Calculated properties

SiO2(101) (α-cristobalite, single SiOH: 4.9 nm⁻²), surface O atom (bonded to H and Si, and to Sc of the adsorbate; 0.2 Å above the adsorbate-free surface's top heavy atom) beside intact adsorbed ScCp3, adsorbate coverage of 0.61 per nm²
functional: r2SCAN+rVV10
remark: partly dissociated, with a bond stretched by over 18%
O–H bond length: 0.97 Å
O–Si bond length: 1.65 Å
O(surface)-Sc(adsorbate) bond distance: 2.34 Å